Simulation summary

[r2SCAN] GaAuCuMg3Y3 (space group P-6, #174): absorption cross section per unit volume of a small sphere in water from 400 to 700 nm = 22 μm²/μm³, absorption cross section per unit volume of a small sphere in water from 700 to 1350 nm = 5.3 μm²/μm³
[HSE06] Tl2PbCr2O8 (space group R-3m): computed bandgap energy = 3.09 eV
[r2SCAN+rVV10 shifted to the HSE06 gap] BeK4P2 (space group R-3m, #166): computed absorption onset energy minus bandgap = 0.73 eV, direct optical absorption onset E_onset at 10 μm⁻¹ = 2.98 eV, optical absorption coefficient for vertical transitions at a wavelength of 589 nm = 0.071 per μm, maximum theoretical PV efficiency for a 0.5-micrometer-thick absorber (direct absorption only) = 9.2 %
[r2SCAN+U+rVV10 shifted to the HSE06 gap] FeNa6Br2Cl6 (space group Fm-3m, #225): direct optical absorption onset E_onset at 10 μm⁻¹ = 5.95 eV, optical absorption coefficient for vertical transitions at a wavelength of 589 nm = 0.00 per μm, maximum theoretical PV efficiency for a 0.5-micrometer-thick absorber (direct absorption only) = 0.0 %
[r2SCAN] Al2Ga9Ca3 (space group Immm, #71): formation energy = -0.38 eV/atom
[r2SCAN] IrNiCrMo (space group Pmmm, #47): total magnetic moment per atom = 0.24 μB/atom
[r2SCAN+rVV10] SnCu2Cl6 (space group R3, #146): splitting of the top two valence bands = 0.00 eV
[r2SCAN] AlIn2Y2 (space group C2/m, #12): ε′(633 nm) = 3.0, imaginary part of the relative permittivity at 633 nm = 18